Simulation summary

cubic CuMn₂S₄ [No. 227], at 1.5 GPa by DFT (PBEsol) → net magnetic moment 0.71 μB/atom